Formula & System & Theory & Remark & Result \\
\hline
a shorted capacitor of polar (Pca21) Hf0.5Zr0.5O2 (001) between W(110) electrodes & 8 cation planes thick, ordered alloy, bcc W strained to fit the film, abrupt single-domain model, polarization counted from cubic fluorite, with 1/6 O removed for each outermost cation at its top interface, at the top electrode & PBEsol on r2SCAN+rVV10 geometries & the same calculation in r2SCAN+rVV10 missed its lab check; includes any change in the interface's bonding & electron barrier with polarization pointing away from the electrode minus that with it pointing toward the electrode -0.34 eV \\
polar o-phase (Pca21) Hf0.5Zr0.5O2 (111) layer between two grounded Rh (111) contacts & 6 cation planes thick, ordered alloy, fcc Rh strained to fit the film, abrupt single-domain model, polarization counted from cubic fluorite, with 1/2 O removed and 1/2 N added for each outermost cation at its top interface, at the bottom electrode & r2SCAN+rVV10 & this method missed its lab check; includes any change in the interface's bonding & electron barrier with polarization pointing away from the electrode minus that with it pointing toward the electrode -0.19 eV; effective screening length λ_eff -0.026 Å \\
shorted FeCAP made of (001)-oriented Pca21 Hf0.5Zr0.5O2 and (111)-oriented, titanium-terminated TiN electrodes & 8 cation planes thick, ordered alloy, rock-salt TiN strained to fit the film, abrupt single-domain model, polarization counted from cubic fluorite, with Mo in place of the metal of the electrode's first plane at its top interface, at the top electrode & r2SCAN+rVV10 & this method missed its lab check; includes any change in the interface's bonding & electron barrier with polarization pointing away from the electrode minus that with it pointing toward the electrode -0.58 eV; effective screening length λ_eff -0.048 Å \\
short-circuited Mo(110)/Hf0.5Zr0.5O2(001)/Mo(110) capacitor with a polar Pca2_1 film & 8 cation planes thick, ordered alloy, bcc Mo strained to fit the film, abrupt single-domain model, polarization counted from cubic fluorite, with Nb in place of all the outermost cations and 1/2 O added for each outermost cation at its top interface, at the top electrode & TASK on r2SCAN+rVV10 geometries & the same calculation in r2SCAN+rVV10 missed its lab check; includes any change in the interface's bonding & electron barrier with polarization pointing away from the electrode minus that with it pointing toward the electrode 0.35 eV \\